Nb4N3 (I4/mmm, No. 139), V_N–Cl complex, the lowest of the inequivalent N sites, Cl next to 6 Nb and 8 N by r²SCAN (remark: not checked against measurements; includes the vacancy's move to another kind of site) => Eb of interstitial Cl to the vacancy (no ZPE, Eb > 0 for attraction) 0.83 eV, interstitial Cl–vacancy binding energy including zero-point energy (positive = attractive) 0.83 eV
Mo2C (Pbcn, No. 60), V_C–Cl complex, Cl next to 6 Mo by RPBE on rescaled r²SCAN geometries (remark: not checked against measurements; the lowest interstitial has a host atom off its site, which may take a high barrier to reach; in the undisturbed crystal it would dissolve less, bind to vacancies more strongly and perhaps move faster) => Eb of interstitial Cl to the vacancy (no ZPE, Eb > 0 for attraction) 1.49 eV, vacancy trap binding energy for the chlorine interstitial (attraction positive, r2SCAN ZPVE included) 1.49 eV